Computed values

When the band of the rock of CH3 bonded to C (mixed with the N-C stretch of CH2 bonded to C and N; the 2nd highest in wavenumber of 3 such; 3 modes per cell) at the reacting site after the step O-H* + Hf(NEtMe)4 → O-Hf(NEtMe)3* + HNEtMe on Si(100)-(2×1), with one OH and one H on each dimer, and every OH on the same side of the row (1.2 nm² cell) is calculated with r2SCAN+rVV10 (remark: the product may have lower forms), the min. harmonic freq. in the band is 882 1/cm, the harmonic wavenumber of the highest mode in the band is 903 1/cm, the ω_harm for an E-field along the surface normal is 898 1/cm and the harmonic wavenumber for an electric field parallel to the surface is 888 1/cm.